DFT results

Si, Ge-H pair (Ge_Si–Hᵢ), charge 0, spin 1/2, about C3v symmetry, nucleus: Si with 1 H at 1.58 Å and 3 Si at 2.32 Å, 3.29 Å from the atom with the most spin | HSE06 (remark: this charge is never the stable one; probably depends on the cell's size) | spin-up minus spin-down electron count in the atom's Voronoi cell: 0.131 electrons | integrated s spin density inside the atomic PAW sphere: 0.011 electrons | local p-channel spin population (PAW-sphere projection): 0.059 electrons | integrated d spin density inside the atomic PAW sphere: -0.001 electrons
3C-SiC, O-vacancy pair (O_C–Vac_C), 3C polytype, charge +1, spin 1/2, about Cs symmetry, nucleus: Si with 4 C at 1.88 to 1.89 Å, 3.05 Å from the atom with the most spin, mean of 2 alike | DD-PBE0 on HSE06 geometries | spin-up minus spin-down electron count in the atom's Voronoi cell: 0.014 electrons
monoclinic HfO2 (P21/c), interstitial Cu, charge 0, spin 1/2, about C1 symmetry, nucleus: Cu with 4 O at 1.95 to 2.37 Å and 4 Hf at 2.57 to 2.74 Å, part of the defect and with the most spin | DD-PBE0 on HSE06 geometries (remark: this charge is never the stable one) | spin-up minus spin-down electron count in the atom's Voronoi cell: 0.262 electrons